DFT results

Rb2MoO2F4 in Ama2, V on Mo's site, in the growth that favours it most / r2SCAN with HSE06 band edges / formation energy with Fermi level at valence band top (charge 0): 1.82 eV / formation energy with Fermi level at valence band top (charge -1): 4.13 eV
orthorhombic Lu2 O5 Zr1 in Cmcm, no. 63, niobium incorporated on the zirconium sublattice (Nb_Zr), in the growth limit that most favours this defect / r2SCAN with HSE06 band edges / formation energy with Fermi level at valence band top (charge +1): -3.48 eV / formation energy with Fermi level at valence band top (charge 0): 0.74 eV / formation energy with Fermi level at valence band top (charge -1): 5.72 eV / formation energy with Fermi level at valence band top (charge -2): 11.34 eV / formation energy with Fermi level at valence band top (charge -3): 17.04 eV
monoclinic Bi10 O24 Se3 in C2, no. 5, lead incorporated on the bismuth sublattice (Pb_Bi), 4c site at fractional coordinates (0.24, 0.5, 0.82), chemical potentials from the compound's predicted decomposition products / r2SCAN with HSE06 band edges (remark: further charges may be stable) / formation energy with Fermi level at valence band top (charge +1): 0.10 eV
In2MoO4(TeO3)2 in P21/c, Pr on In's site, site 4e at 0.03 0.21 0.19, in the growth that favours it most / r2SCAN+rVV10 with HSE06 band edges / formation energy with Fermi level at valence band top (charge +1): -0.13 eV / formation energy with Fermi level at valence band top (charge 0): 0.68 eV